Computed values

[r2SCAN+D4] F4O3S2 (space group P-1): formation energy = -1.55 eV/atom
[DFT-r2SCAN] CaSe2Zr (space group P6_3/mmc): formation energy = -1.76 eV/atom
[r2SCAN+rVV10] Br5Hg2Sc (space group C2/m): formation energy = -1.21 eV/atom
[DFT-PBE] lithium tungsten oxide (space group I-4), no spin: formation energy = -2.24 eV/atom; vs observed: Li2WO4 (hexagonal, R-3): formation enthalpy -1603.7 kJ/mol, or -2.3745 eV/atom (298 K)
[r2SCAN+rVV10] TiNI (space group P3m1): formation energy = -0.94 eV/atom
[DFT-r2SCAN] CaO6Y2Zr (space group R3): formation energy = -3.70 eV/atom
[DFT-r2SCAN] MnRuSb (space group P4/nmm): formation energy = -0.24 eV/atom
[r2SCAN+rVV10] potassium hexachloroniobate(V) (space group I-4): formation energy = -1.78 eV/atom
[r2SCAN+rVV10] CaBiO2Cl (space group P21/m): formation energy = -2.29 eV/atom
[DFT-r2SCAN] SrThN4 (space group C2/m): formation energy = -0.88 eV/atom
[DFT-r2SCAN] F6Li3Lu (space group R3): formation energy = -3.59 eV/atom
[r2SCAN+U+rVV10] Co2O3Rb (space group Cc): formation energy = -1.31 eV/atom
[r2SCAN+U] CoFeO6Te (space group P4_2nm): formation energy = -1.33 eV/atom
[DFT-r2SCAN] MnNiO5P (space group C2/c): formation energy = -2.04 eV/atom
[r2SCAN+rVV10] Bi3Cl2LiO4 (space group Amm2): formation energy = -1.60 eV/atom
[DFT-r2SCAN] Rb2InGaH4 (space group Amm2): formation energy = -0.27 eV/atom
[DFT-r2SCAN] AgAsCsRh (space group P4/nmm): formation energy = -0.41 eV/atom
[DFT-r2SCAN] NiAs2 (space group C2/c): formation energy = -0.18 eV/atom
[r2SCAN+D4] ordered Au2Se0.5S0.5 (space group P-43m): formation energy = -0.01 eV/atom
[DFT-r2SCAN] Rb2LaNb2O7 (space group Cmcm): formation energy = -2.92 eV/atom
[DFT-r2SCAN] ClF6Ga2Tl (space group Cm): formation energy = -2.53 eV/atom
[DFT-r2SCAN] Rb3AuO (space group R-3c): formation energy = -0.75 eV/atom
[HSEsol] BiHf2O6Rb (space group Pmm2): formation energy = -2.76 eV/atom
[DFT-r2SCAN] B4LiNb (space group C2/m): formation energy = -0.49 eV/atom